Calculated properties

According to PET-MAD-S 1.6 (machine-learned potential), a neutral vacancy on the N sublattice in TiNb3C2N2 (P-6m2) (32-atom cell, μ_i = μ_i(pure element)) has a formation energy of 2.69 eV. At the PBE level, a neutral vacancy on the Na sublattice in alpha-NaFeO2-type NaInO2 (+2.4% biaxial strain in the (0001) plane of the ordered structure, 28-atom supercell, referenced to the pure elements) shows a formation energy of 3.95 eV. According to PET-OMat-S (machine-learned potential), a neutral vacancy on the C sublattice in Ti4Cr2CN (P-3m1) (32-atom cell, μ_i = μ_i(pure element)) has a formation energy of 1.78 eV. According to rev-vdW-DF2, a neutral Se vacancy (site 2 of 3) in NbMoSe3Te (P3m1) (24-atom cell, from the pure elements) has a formation energy of 2.54 eV. At the PBE level, a neutral vacancy on the Pb sublattice (site 2 of 3) in PbSiC2 (P3m1) (36-atom cell, μ_i = μ_i(pure element)) (remark: doubtful: it includes the strain energy of another functional's geometry) shows a formation energy of 3.08 eV. According to r²SCAN, a neutral In vacancy in InGaAl2N4 (P-42m) (64-atom cell, from the pure elements) has a formation energy of 5.77 eV. At the PBEsol level, a neutral Al vacancy (next to 1 N) in Ga4Al2As5N (Pm) (24-atom cell, from the pure elements) shows a formation energy of 3.27 eV. According to MACE-MPA-0 (machine-learned potential), neutral Sn on the Te site in Sc2Ni2SnTe (R3m) (24-atom cell, μ_i = μ_i(pure element)) has a formation energy of 0.54 eV.